DFT results

formula, space group, system, functional, result
ordered Hf0.25Zr0.5Ti0.25O2, Cm, under 4 GPa, PBE, computed bandgap 2.87 eV
O6Pb2SnTi, Pmm2, +1.5% biaxial strain parallel to (010), TPSS, harmonic mean of the directional hole effective masses 0.597 m₀
CaCd2O4Zn, P3m1, -, PBE, harmonic mean of the directional hole effective masses 0.878 m₀
PtSe4Ta, P2/m, -, r2SCAN+D3(BJ), lattice parameter along the a axis 5.954 Å; cell length b 3.644 Å; cell parameter along the c axis 6.275 Å; density 8.439 g/cc; average nearest-neighbor distance 2.547 Å; conventional-cell β 90.23 degrees